Simulation summary

| formula | space group | system | method | remark | result |
|---|---|---|---|---|---|
| (010) Ni2Pt surface | Cmcm | 11.0 Å thick | DFT (r2SCAN) | - | DOS within ~0.2 eV of E_F 1.019 states/eV per atom; maximum local spin moment 0.959 μB |
| Al3AsSb2 | P63mc | neutral Al vacancy (next to 3 As and 1 Sb), 48-atom cell | hybrid DFT (HSE06) | doubtful: the run may have ended in a false, metastable or unconverged electronic or spin state | calculated widest gap in the density of states around E_F 0.680 eV; calculated energy separation between the highest filled and lowest empty states 0.000 eV; total magnetic moment per cell 0.500 μB; maximum local spin moment 0.051 μB |
| AuCaSrN | P21/m | Pb_Ca center, 1 of 8 replaced | DFT-PBEsol | doubtful | ΔE_sub 1.66 eV |
| potassium hexachlorocadmate | R-3c | Hg_Cd center, 1 of 4 replaced | vdW-DF2 | doubtful: it includes the strain energy of another functional's geometry | ΔE_sub 1.51 eV |
| (010) ordered Ba0.5Ca1.5Ge surface | Pmc21 | 9.0 Å thick | r2SCAN+D3(BJ) | - | γ_surf 0.80 J/m² |
| (001) MnNb2Ta2 surface | I4/mmm | 8.1 Å thick | TM | doubtful: it includes the strain energy of another functional's geometry | γ_surf 3.15 J/m² |
| Y8Si3Te3Se | R-3m | neutral Se-on-Si antisite, 30-atom cell, from the pure elements | PET-OMat-S (machine-learned potential) | - | defect formation energy -2.07 eV |
| ordered TaWS0.5Se3.5 | Pm | Sc_W center (next to 2 S and 4 Se), 1 of 8 replaced | DFT (r2SCAN) | - | DOS within ~0.4 eV of E_F 0.381 states/eV per atom |
| Rb2Ag2SeTe | P-6m2 | neutral Ag interstitial, 24-atom cell | AM05 | - | calculated energy separation between the highest filled and lowest empty states 0.000 eV |
| (11-20) AlZr2C surface | R-3m | 6.6 Å thick | DFT (r2SCAN) | - | mean NN distance 2.351 angstrom; distance between the top and bottom atomic planes of the slab 4.903 angstrom; shortest nearest-neighbor distance 2.157 angstrom |
| ordered Ga0.6Al0.4P0.8Sb0.2 | Imm2 | - | BLYP | doubtful: it includes the strain energy of another functional's geometry | formation energy from the elements -0.47 eV atom⁻¹ |
| AlCoGe | P4/nmm | - | SOGGA | doubtful: it includes the strain energy of another functional's geometry | formation energy from the elements -0.39 eV atom⁻¹ |